Simulation summary

Task: estimate the DFT-HSE06 result for the Ta_{Hf}–H_{i} pair in baddeleyite-type HfO2 (total magnetic moment 1 μB for q = +1 and 0 μB for q = 0, metastable configuration at q = +1) (remark: one charge is never the lowest (negative U)).
Answer: transition level ε(+/0) measured from the VBM 2.95 eV and transition level ε(+/0) measured down from the CBM 2.77 eV

Task: estimate the DFT-HSE06 result for Sc_{Zn} in ZnTe (net spin moment: 0 μB for charge +1, 1 μB for charge 0).
Answer: transition level ε(+/0) measured from the VBM 1.69 eV and transition level ε(+/0) measured down from the CBM 0.56 eV

Task: estimate the DFT-HSE06 result for the N_{O}–Zn_{i} pair in ZnO (most favourable atomic arrangement for each defect charge) (remark: not checked against measurements).
Answer: transition level ε(2+/+) measured from the VBM 0.16 eV, pressure dependence of the (+2/+1) level above E_V, d(E_T − E_V)/dP -22 meV/GPa and pressure coefficient of the energy separation from the (+2/+1) level up to the CBM 38 meV/GPa

Task: estimate the DFT-r2SCAN result for Mg on Hf's site next to a vacancy of O in HfZrO4 (Pc) (an ordered alloy, in its lowest form at each charge) (remark: not checked against measurements).
Answer: transition level ε(0/-) measured from the VBM 3.61 eV, pressure dependence of the (0/-1) level above E_V, d(E_T − E_V)/dP 1 meV/GPa and pressure coefficient of the energy separation from the (0/-1) level up to the CBM 12 meV/GPa

Task: estimate the rev-vdW-DF2 result for the C_S + C_S defect pair, side by side in one S plane, in free-standing 1L 2H-WS2 (remark: such values missed their lab check).
Answer: transition level ε(0/-) measured from the VBM 1.14 eV, transition level ε(0/-) measured down from the CBM 0.72 eV, vacuum-aligned ε(0/-1) -4.79 eV, transition level ε(-/2-) measured from the VBM 2.27 eV, transition level ε(-/2-) measured down from the CBM -0.41 eV and vacuum-aligned ε(-1/-2) -3.66 eV

Task: estimate the DFT-r2SCAN result for Co_{Hf} in HfSiO4 (I41/amd) (net spin moment: 5 μB for charge 0, 4 μB for charge -1) (remark: this method missed its lab check).
Answer: transition level ε(0/-) measured from the VBM 0.67 eV and transition level ε(0/-) measured down from the CBM 5.32 eV

Q: What does DFT-r2SCAN give for O_i in a-InGaZnO4 (at a site where it rests at charge 0 as a peroxide ion, with O bonded to Ga at 1.94 Å, Ga at 2.32 Å, and O bonded to Ga at 1.89 Å, Zn at 2.27 Å, Zn at 2.36 Å) (remark: a learned potential made the glass; not checked against measurements, and a related check on crystals missed; one site in one model)?
A: The transition level ε(0/2-) measured from the VBM is 0.42 eV.

Task: estimate the rev-vdW-DF2 result for La on Mo's site in free-standing monolayer 2H-MoSe2 (remark: such values missed their lab check).
Answer: transition level ε(-/2-) measured from the VBM 1.40 eV, transition level ε(-/2-) measured down from the CBM 0.10 eV and vacuum-aligned ε(-1/-2) -4.14 eV